Calculated properties

Crystal	Theory	Remark	Result	observed
tetragonal MgGeAs2(100) deposited on hexagonal Sc2O2S(0001)	r²SCAN+rVV10	-	work of separation 0.65 J/m²; shortest distance across 1.91 Å; interface dipole 0.35 eV	-
RuO2(110) contact to single-layer phosphorene	r²SCAN+rVV10 with HSE06 band edges	the sheet didn't stay whole; this method failed a lab check: a barrier's change between two contacts, against spectra	electron barrier 0.341 eV; hole barrier 1.176 eV	-
orthorhombic Mo2C(101) deposited on cubic Rb2TeCl6(111)	r²SCAN+rVV10	this method failed a lab check: work of separation	work of separation 1.64 J/m²	-
film of cubic BAs(110) on cubic La2O3(110)	r²SCAN+rVV10 with HSE06 band edges	-	valence offset (film less substrate) 1.84 eV; conduction offset (film less substrate) -1.32 eV	-
interface of In0.125Al0.875As0.25Sb0.75 with AlAs0.4375Sb0.5625, pseudomorphic on InAs(001)	HSE06 + SOC	-	electron barrier from the first layer into the second -0.213 eV; hole barrier from the first layer into the second 0.110 eV; calculated first layer's gap 1.439 eV; calculated second layer's gap 1.336 eV	-
TiSi2(010) [Cmcm] deposited on hexagonal La(0001)	r²SCAN+rVV10	-	work of separation 3.24 J/m²; shortest distance across 3.00 Å; contact potential 1.88 eV	-
rhombohedral MgAl2Se4(0001) deposited on orthorhombic YF3(101)	r²SCAN+rVV10	-	work of separation 0.28 J/m²; shortest distance across 2.92 Å; interface dipole -0.38 eV	-
Ca2N on CdS(0001)	r²SCAN with HSE06 band edges	this method failed its lab check	electron barrier -0.22 eV; hole barrier 2.38 eV	-
PdSb2 on an AlP(001) substrate	r²SCAN with HSE06 band edges	this method failed its lab check	electron barrier 0.93 eV; hole barrier 1.33 eV	-
RuAl(110) on top of SnO2(101)	r²SCAN+rVV10 with HSE06 band edges	-	electron barrier -0.16 eV	-
cubic La2Sn2O7(100) deposited on tetragonal TlAlF4(001)	r²SCAN+rVV10	-	work of separation 0.92 J/m²; shortest distance across 2.18 Å; interface dipole 1.22 eV	-
Ta(110) on top of CaO(001)	r²SCAN+rVV10	this method failed a lab check: a work of adhesion's change between two substrates	work of separation 1.27 J/m²; work of adhesion (at most twice the metal's surface energy) 1.27 J/m²; contact angle 124 degrees	-
cubic CdTe(110) deposited on cubic InP(110)	r²SCAN+rVV10	-	work of separation 0.50 J/m²; shortest distance across 2.50 Å; interface dipole -0.08 eV	-
film of cubic Tm2O3(110) on cubic Cu3TaTe4(110)	r²SCAN+rVV10 with HSE06 band edges	4f levels left out	valence offset (film less substrate) -2.21 eV; conduction offset (film less substrate) 1.80 eV	-
crystalline Nb on an a-ZrO2 substrate, with 4.5 interfacial O atoms per nm²	DFT (r2SCAN)	a learned potential made the glass; this method failed its lab check	effective work function 3.729 eV	-
Ir(111) on top of PtCoO2(11−20)	r²SCAN+rVV10	-	work of separation 2.73 J/m²; work of adhesion (at most twice the metal's surface energy) 2.73 J/m²; contact angle 93 degrees; spacing 2.13 Å	-
Pd on an InP(110) substrate	r²SCAN with HSE06 band edges	this method failed a lab check: a barrier's change between two contacts on one III–V crystal; this method failed a lab check: a barrier's change between two nitrides or other such compounds on Si or Ge	electron barrier 0.40 eV; hole barrier 0.94 eV	Pd on InP: Schottky barrier for electrons = 0.41 eV (300 K, n-type; average where reported values spread), Schottky barrier for holes = 0.823 eV (p-type, I-V)
F-43m CdSe(111)A on P63/mmc MoS2(0001)	r²SCAN+rVV10	-	work of separation 0.35 J/m²; shortest distance across 3.17 Å; interface dipole 0.14 eV	-
interface of BaSnO3 with La0.5Bi0.5Al0.25Sc0.75O3, pseudomorphic on NdScO3(001)	a dielectric-dependent hybrid + SOC	-	hole barrier from the first layer into the second -1.207 eV; calculated first layer's gap 3.632 eV; calculated second layer's gap 4.149 eV	-
YSb on an AlGaAs2(001) substrate	r²SCAN with HSE06 band edges	this method failed a lab check: a barrier's change between two contacts on one III–V crystal; this method failed a lab check: a barrier's change between two nitrides or other such compounds on Si or Ge	electron barrier 0.85 eV; hole barrier 0.89 eV	-
two-layer BaCNSCl(H2O)	r²SCAN+rVV10	this method failed a lab check: normal stiffness	normal stiffness 42.8 GPa/nm	-
La2Ni3 on an AlP(110) substrate	DFT (r2SCAN)	-	interface energy -1.06 J/m²	-
film of trigonal PtS2(0001) on trigonal MgCl2(0001)	r²SCAN+rVV10 with HSE06 band edges	-	valence offset (film less substrate) 3.09 eV; conduction offset (film less substrate) -2.72 eV	-
cubic AlAs(110) deposited on hexagonal YInO3(11-20)	r²SCAN+rVV10	-	work of separation 1.37 J/m²; shortest distance across 1.76 Å; interface dipole 1.14 eV	-